DFT results

GaN, Liᵢ-Mn_Ga, charge 0, spin 5/2, about Cs symmetry, nucleus: Ga with 4 N at 1.92 to 1.96 Å, 3.18 Å from the atom with the most spin, mean of 2 alike by r²SCAN on HSE06 geometries => nuclear quadrupole coupling constant (NQCC) of gallium-69 -9.42 MHz, spin density integrated over the atom's Voronoi cell 0.010 electrons